{"formula": "PtRhScSn(100) surface", "sg": "I-4m2", "case": "4.2-Å-thick slab", "xc": "DFT-r2SCAN", "surface energy [J/m²]": 1.35}
{"formula": "Sc2In3Ga3N8", "sg": "Cm", "case": "neutral In vacancy (site 2 of 3), 32-atom cell, from the pure elements", "xc": "optPBE-vdW", "remark": "doubtful: it includes the strain energy of another functional's geometry", "formation energy [eV]": 5.66}
{"formula": "Ni4P2Sr", "case": "(001) slab, ca. 9 Å thick, in the ordered crystal's own setting", "xc": "DFT (LDA)", "calculated band gap [eV]": 0.00}
{"formula": "Ge2Te3", "sg": "R-3m", "case": "sheet, 2 layers", "xc": "DFT (LDA)", "calculated band gap [eV]": 0.00}
{"formula": "AgCo2S4", "sg": "I41/amd", "case": "substitutional Pb impurity at the Ag site, 1/4 substitution", "xc": "DFT-r2SCAN", "substitution energy [eV]": -0.18}
{"formula": "Ba2Ge4IrPt3", "sg": "P-4m2", "case": "neutral vacancy on the Pt sublattice (4-fold site), 30-atom supercell, elemental reference states", "xc": "DFT-PBEsol", "formation energy [eV]": 1.51}
{"formula": "PPd8Zn2", "sg": "P4/mmm", "case": "neutral antisite Pd on the Zn sublattice, 44 atoms/cell", "xc": "GAM", "density of states within about 0.4 eV of the Fermi level [states/eV per atom]": 0.631}
{"formula": "Al2IrNi2RhTi2", "sg": "P-4m2", "case": "neutral vacancy on the Al sublattice, 32 atoms/cell", "xc": "HISS", "density of states within about 0.4 eV of the Fermi level [states/eV per atom]": 0.492}
{"formula": "AlB2N2P(100) surface", "sg": "I-4m2", "case": "8.9-Å-thick slab", "xc": "r2SCAN+D3(BJ)-ATM", "surface energy [J/m²]": 1.63}
{"formula": "Mg3Ni4Ti(110) surface", "sg": "P4/mmm", "case": "6.3-Å-thick slab", "xc": "DFT-r2SCAN", "surface energy [J/m²]": 1.52}
{"formula": "I3Sc", "sg": "R-3", "case": "two-dimensional (2D) nanosheet, 2L", "xc": "HISS", "calculated smallest direct gap [eV]": 3.868}
{"formula": "PoTi", "sg": "P63/mmc", "xc": "v2-sregTM", "density of states within about 0.4 eV of the Fermi level [states/eV per atom]": 0.814}